First-principles data

Sr-Ca-Ni-In compound SrCaNi2In4 (space group Amm2) / DFT-r2SCAN / ε″ (interband, 0.5 eV) 47 / ε″ (interband, 0.75 eV) 38 / ε″ (interband, 1 eV) 31 / ε″ (interband, 1.25 eV) 20 / ε″ (interband, 1.5 eV) 17 / ε″ (interband, 2 eV) 17